First-principles data

HLE16 gives a hexagonal Al3As2Sb(10-10) slab (P6_3mc) (3.6 Å thick film) an ionization potential of 6.37 eV.
r2SCAN meta-GGA predicts that a tetragonal GeSiSn2(110) slab (I-42d) (slab thickness 6.4 Å, H-passivated) has a calculated smallest direct gap of 1.644 eV.
DFT (PBEsol) gives a neutral vacant antimony site in chalcopyrite GeSb2Zn (I-42d) (32-site supercell, all Δμ = 0 relative to the elemental phases) a formation energy of 1.60 eV.
SOGGA predicts that the (10-10) surface of Hf6AuAs2 (P-62m) (6.4 Å film) (remark: doubtful: it includes the strain energy of another functional's geometry) has a surface energy of 2.04 J/m².
rVV10 predicts that neutral interstitial hydrogen in monoclinic Br4ORbV (C2) (28-site supercell, all Δμ = 0 relative to the elemental phases) has a formation energy of -0.13 eV.
DFT-LDA predicts that a silicon-for-arsenic substitution (site 6 of 8) in monoclinic Al4As8GaIn3 (Pm) (on 1 of 16 sublattice sites) has a calculated widest gap near the Fermi level of 0.744 eV and a calculated gap between filled and empty levels of 0.000 eV.
r2SCAN+SOC predicts that a zirconium-for-strontium substitution in tetragonal Si3SrZn4 (P4/mmm) (on 1 of 4 sublattice sites) has a density of states within about 0.4 eV of the Fermi level of 0.256 states/eV per atom.
PET-MAD-S 1.6 (machine-learned potential) predicts that the (100) surface of CaPt2Ga2 (P4/nmm) (4.1 Å film) has a surface energy of 1.02 J/m².
DFT-LDA predicts that a hafnium-for-scandium substitution in tetragonal Cl5Cs2Sc (P4/mmm) (on 1 of 4 sublattice sites) (remark: doubtful: it includes the strain energy of another functional's geometry) has a substitution energy of 2.14 eV.
HSE06 hybrid DFT predicts that AlGa4N3As2 (P1) has a formation energy of -0.45 eV per atom.
HISS+SOC gives a neutral tellurium-on-zinc antisite defect (site 1 of 3) in monoclinic Cd3S4Te2Zn3 (Cm) (36 atoms per supercell) a calculated widest gap near the Fermi level of 1.627 eV and a calculated gap between filled and empty levels of 1.627 eV.
DFT (PBEsol) predicts that a rhombohedral Au4In2Sb(11-20) slab (R-3m) (3.6 Å thick film) has a density of states within about 0.2 eV of the Fermi level of 0.528 states/eV per atom.